First-principles data

r2SCAN gives ZrAuZn$_{11}$ (C2/m, #12) a Fermi-level DOS projected onto Zr 4d orbitals (per eV per Zr atom) of 0.92, a Fermi-level DOS projected onto Au 5d orbitals (per eV per Au atom) of 0.043 and a Fermi-level DOS projected onto Zn 3d orbitals (per eV per Zn atom) of 0.005.

r2SCAN predicts that Fe$_{2}$Pt$_{8}$Cu (C2/m, #12) has a Fermi-level DOS projected onto Fe 3d orbitals (per eV per Fe atom) of 0.69, a Fermi-level DOS projected onto Pt 5d orbitals (per eV per Pt atom) of 0.65 and a Fermi-level DOS projected onto Cu 3d orbitals (per eV per Cu atom) of 0.25.